compound	system	theory	remark	result
Mn solute at a symmetric Σ11 (113)/[1$\bar{1}$0] tilt boundary in BCC Mo	1.01 solute atoms per nm²	RPBE	the same calculation in r2SCAN missed its lab check	impurity segregation energy at its preferred segregation site, relative to its preferred site in bulk molybdenum (negative if bound) -0.89 eV
N diffusion along the coincidence interface of Mo(110) with TiN(001)	matched at 12:10 surface cells, rotated by 26.2°, TiN strained by -1.9% and -4.1%	DFT (r2SCAN)	this method missed its lab check; an idealized interface	energy of the segregated solute minus that at its most stable site in bulk Mo -2.32 eV